Calculated properties

When a substitutional Pt impurity at the Mo site in MoC in P-6m2, no. 187 is calculated with r²SCAN, the Bader charge of Pt is 0.09 e, the magnetic moment of Pt is 0 μB, the relaxation volume is 0.8 Å³, the shortest Pt-C distance is 2.26 Å and the shortest Pt-Mo distance is 2.81 Å.